Calculated properties

r2SCAN+rVV10 gives polar orthorhombic (Pca21) Hf0.5Zr0.5O2 with Sr on 6.25% of the cation sites and compensating vacancies on 3.12% of the O sites ((001) film at +2% biaxial strain, one quasi-random Hf15Zr15Sr2O62 cell) a density of 7.734 g/cm³ and an effective polar phonon frequency of 275 cm-1.